Simulation summary

Task: estimate the HISS result for a Si dangling bond (backed by three O) with added F near the interface of SiO2 on Si0.75Ge0.25(001) strained to Si (3.6 Å into the amorphous SiO2 from interface 2) (remark: one site in one model; the site was built around H, so may be tight; a lower structure may be missing; not checked against measurements).
Answer: binding energy Eb referenced to an isolated F atom, positive for a bound state, with the defect charge unchanged at 0 7.09 eV, binding energy relative to an isolated F atom (positive if bound) with the Fermi level at the valence band maximum of Si0.75Ge0.25 7.09 eV, F binding energy Eb (free-atom reference, positive if bound, EF at Si0.75Ge0.25 midgap) 7.09 eV and Eb vs. free F atom (EF = Ec of Si0.75Ge0.25, > 0 if bound) 7.09 eV